| Crystal | Symmetry | Case | Theory | Energy of substitution [eV] |
|---|---|---|---|---|
| C15 W2Hf | Fd-3m, #227 | tungsten-site vanadium, 1 in 16 | MACE-MPA-0 (machine-learned potential) | 0.13 |
| 6H-ZnSe | - | In_Zn (site 1 of 3), 1 in 18 | PET-OMat-S (machine-learned potential) | 1.07 |